Simulation summary

PBEsol ΔSCF on r²SCAN+rVV10 geometries predicts that a surface Co atom (bonded to 7 Si, and to C of the adsorbate; 0.6 Å below the adsorbate-free surface's top heavy atom) beside intact adsorbed COS on clean Si-Co-Si trilayer-terminated CoSi2(111) (coverage 0.91 per nm²) (remark: its lab check passed, but had no case like this; at best metastable, as a reacted form is lower) has a core-level Co 2p3/2 binding-energy shift (relative to the substrate's own line) of 0.32 eV.

harmonic transition-state theory on RPBE//rev-vdW-DF2 predicts that the reaction Ni(CO)4* → Ni(CO)3* + CO* on Si-terminated NiSi2(111) (remark: the reactant is unbound in this method, so this means little) has a log10 of the forward rate constant in s⁻¹ (200 °C) of 1.6, a log10 of the forward rate constant in s⁻¹ (300 °C) of 3.4 and a log10 of the forward rate constant in s⁻¹ (400 °C) of 4.6.

HSE06 ΔSCF on r²SCAN+rVV10 geometries predicts that a C atom (in C9H21O3Ti; bonded to H, O and 2 C; one of 3 alike) of the adsorbed product of the step N-H* + Ti(OiPr)4 → N-Ti(OiPr)3* + iPrOH on (0001)-oriented β-Si3N4 with surface concentrations of 6.0 × 10¹⁴ NH2/cm² and 6.0 × 10¹⁴ NH/cm² (coverage 0.67 per nm²) (remark: its lab check passed, but had no case like this; the product may have lower forms) has a core-level C 1s binding energy (from the vacuum level of the adsorbate-free surface, calibrated to one measured line) of 290.86 eV.

LDA on rescaled PBEsol geometries gives a surface step running in the [011] direction on the (100) facet with aluminum termination of nickel monoaluminide (NiAl) [Pm-3m, #221] (unreconstructed, one layer high, from the vicinal (6 -1 1) surface with terraces 12.2 Å wide, third lowest-energy edge termination in PBEsol at midway chemical potentials, whose least coordinated atom is Al with 4 neighbours, with 1 more Al atom per period than the crystal and its terraces would have) (remark: rough, as it depends on the slab's thickness; such dipoles came out smaller than the few measured ones) a step dipole moment per period (positive if it lowers the work function) of -0.189 D.